Compound & Space group & Case & Theory & Result \\
\hline
(001)-oriented AlFeZnO4 surface & Imma & outermost layer half a plane of Al2O4, subsurface Zn, from the bulk band edges & HSE06 hybrid DFT & ionization energy 9.13 eV \\
(0001)-oriented Y5Ge3 surface & P63/mcm & outermost layer half a plane of Y, subsurface Y3Ge3 & r2SCAN meta-GGA & work function 2.34 eV \\